Calculated properties

hexagonal Cu4Sc3Si2 (P-62m), at the lattice parameters of Sc3Zn4Si2; r²SCAN; ⟨d_NN⟩ 2.565 Å; average distance from the Cu site to its first coordination shell 2.789 Å
orthorhombic HgMg3Te4 (Cmmm); LDA (remark: doubtful: it includes the strain energy of another functional's geometry); formation energy -0.6 eV per atom
rhombohedral GeSi2Sn2 (R-3m); PET-MAD-S 1.6 (machine-learned potential) (remark: without LO-TO splitting); ω_max(Γ) 414 cm⁻¹
orthorhombic Mo4NbW (Cmmm); TM; computed E_g 0.0 eV
α-ILiO3, +0.8% isotropic strain within the (0001) plane; M06-2X; computed minimum direct band gap 8.501 eV
ScVB4 (P6/mmm); PBEsol+DMFT; largest long-lived d-shell local moment in the paramagnetic state 0.049 μB; highest instantaneous on-site magnetic moment of the d electrons 1.766 μB; quasiparticle mass enhancement 1.112
NaLaYAg (P4mm); PET-OMat-S (machine-learned potential); elastic stiffness c44 15.66 GPa; Poisson's ratio (Hill) 0.251; polycrystalline longitudinal elastic wave velocity v_l 2.709 km s⁻¹; aggregate shear-wave velocity V_S 1.562 km s⁻¹; θ_D from elastic constants 165.5 K
monoclinic La4SSe5 (Pm); GGA-PBEsol; lowest optical phonon frequency at Γ (imaginary shown as negative) 54.26 cm⁻¹
tetragonal At4AuIn (I-4), at the lattice parameters of AgInAt4; r²SCAN; lowest optical phonon frequency at Γ (imaginary shown as negative) 12.96 cm⁻¹
Rb2NaGaI4 (P2/m); GGA-PBEsol; lowest optical phonon frequency at Γ (imaginary shown as negative) 25.85 cm⁻¹; average high-frequency dielectric constant 3.828; n_∞ (orientational average) 1.957
cubic BiHf4Ir4Sb3 (P-43m); HSE; atomic volume 21 Å3/atom
tetragonal Mo4W5 (I4/mmm), pressurized to 5 GPa; MACE-MPA-0 (machine-learned potential) (remark: without LO-TO splitting); ω_max(Γ) 255 cm⁻¹
monoclinic Al3As3InN (Pm); HSE; computed E_g 0.0 eV
trigonal OSc6 (P-31m), -1.5% [0001] uniaxial strain; SevenNet-l3i5 (machine-learned potential); atomic volume 20 Å3/atom
cubic Ba3Ca (Fm-3m); MS-B86bl; average DOS within approximately ±0.2 eV of the Fermi level 1.641 states/eV per atom; Fermi-surface average of v_F 1.955 10⁵ m/s
triclinic Co3MnNi3Pt3W2 (P-1); MACE-MPA-0 (machine-learned potential); atomic volume 13 Å3/atom